LDA+SOC predicts that a (100)-oriented CeGe2Rh2 surface (space group No. 139) (d_slab = 4.1 Å) (remark: doubtful) has a largest atomic spin magnetic moment of 0.224 μ_B.